First-principles data

* SnGe5 [P21/m, monoclinic]: DFT (PBEsol) volume 24.8 Å³ per atom
* TaSrAsO6 [P312, trigonal]: DFT (r2SCAN) volume 13.6 Å³ per atom